{"compound": "amorphous InGaZnO4 of low density (5.24 g/cm³)", "system": "O atom (bonded to 1 In and 2 Zn; 2.81 Å from the defect) at an O vacancy (charge 0; the missing O was bonded to 2 Ga and 1 Zn; nearest metals Ga at 1.7 Å, Ga at 1.8 Å, Zn at 1.9 Å, Zn at 2.9 Å and Zn at 3.6 Å)", "method": "r2SCAN meta-GGA", "remark": "not checked against measurements; a learned potential made the glass; with the core hole its sign may differ", "initial-state contribution to the O 1s binding energy shift from the average over O atoms in the defect-free film [eV]": -0.01, "O 1s binding energy shift without final-state effects, relative to the same atom in the absence of the defect [eV]": 0.02}